Simulation summary

Compound  Space group  System  Method  Remark  Result
Ti-O bond scission of TiF3-OSi(OH)3 by water in aqueous solution, as a cluster model of Ti silicate  -  hydrolysis in pure water, 3 additional explicit water molecules  LC-ωPBE-D3(BJ)/SMD//B3LYP-D4  this method missed its lab check; rough, as its top isn't a saddle; the metal has fewer neighbors than in many solids, so may react far more easily than its film; the metal may hold too few waters; ωB97M-V's barriers on metals are below measured ones; forms with a further bridge, which can be much lower, were left out  Gibbs free energy barrier at 25 °C (largest rise from the reactants or any preceding minimum) 35.6 kJ mol⁻¹; lg(k/s⁻¹) per bond from Eyring theory in pure H2O at 25 °C 6.6
GaSb (F-43m) with 6.25% of the Ga atoms replaced by Si (1.1×10²¹ cm⁻³)  -  ordered neutral dopants, r2SCAN+rVV10 lattice parameters of the pristine host, spin-orbit coupling neglected  TASK on r2SCAN geometries  the same calculation in HSE06 missed its lab check  calculated host band gap change from the same number of free electrons alone (jellium countercharge, no dopant atoms) -0.013 eV
the aqueous cleavage of the Si-H bond of SiF3-H by HF2⁻ with NH4⁺  -  3 further explicit waters, etchant at 1 mol/L, its parts already together, associative path  ωB97M-V/SMD//B3LYP-D4  this method missed its lab check  free energy of the pre-reaction complex with respect to the isolated reactants at 25 °C 30.6 kJ mol⁻¹; relative Gibbs energy of intermediate 1 (adduct, 25 °C, separated reactants = 0) 13.3 kJ mol⁻¹; Gibbs energy of the Si–F bond-forming transition state (TS2) at 25 °C measured from the reactants at infinite separation 19.8 kJ mol⁻¹; Gibbs free energy of the second intermediate (adduct) relative to the separated reactants at 25 °C -5.1 kJ mol⁻¹; G(INT3, adduct) − G(separated reactants) at 25 °C -21.5 kJ mol⁻¹; relative Gibbs energy of transition state 4 with respect to the separated reactants, Si-F bond forming and H transfer, at 25 °C 1.5 kJ mol⁻¹
HfSiO4  I41/amd  Ti on Hf's site next to a vacancy of Hf, charge 0  r2SCAN  -  Q_Si (Bader, single atom at r = 4.0 Å from the defect centre) 3.19 e; Q_Hf (Bader, single atom at r = 4.5 Å from the defect centre) 2.72 e
first intermediate of H3PO4-assisted hydrolysis of the Si-N bond of the SiCN cluster model SiF3-N(CH3)SiH3 in aqueous solution  -  3 further explicit waters, etchant at 1 mol/L, associative path; at this point: adduct  B3LYP-D4/C-PCM  -  Si–N distance to the leaving group 1.715 angstrom; new Si–O bond length 1.820 angstrom; entering group–reaction centre–leaving group bond angle 89 degrees
amorphous In-Ga oxide (In:Ga = 3:1)  -  O atom (bonded to 4 In; 3.49 Å from the defect) at an O vacancy holding one H (charge +1; as H on metal; the missing O was bonded to 3 In and 1 Ga; nearest metals In at 2.1 Å, In at 2.1 Å, Ga at 2.4 Å, In at 2.6 Å and In at 3.6 Å)  LAK on r2SCAN geometries  such values missed their lab check; a learned potential made the glass  nuclear quadrupole coupling constant C_Q of ¹⁷O 1.16 MHz
4H-carborundum  P6_3mc, #186  (Mg_Si + B_Si) complex, 4H polytype, charge -2, C1 symmetry, atom: the defect's B, with 4 C as neighbours  r2SCAN  -  Einstein frequency along the stiffest axis (all other atoms fixed) 681 1/cm; Einstein wavenumber along the intermediate principal axis (all other atoms fixed) 611 1/cm; ν̃_E (softest axis, all other atoms fixed) 519 1/cm
perovskite-type BaZrO3 with 2 Na on the Ba sublattice and 1 vacancy on the O sublattice per 8 formula units  -  lowest-energy supercell configuration found, free of stress, orthorhombic Pmm2, pseudocubic cell edges a ≤ b ≤ c, single domain at 0 K, clamped cell  LDA  the same calculation in r2SCAN+rVV10 missed its lab check; a very soft mode makes the permittivity uncertain along one axis; the cell is polar, so this may be a frozen ferroelectric's response; its symmetry isn't settled  average total (electronic + ionic) dielectric constant 44.5; static κ along the a axis 41.6; static relative permittivity along the b axis 49.1; c-axis static κ 42.7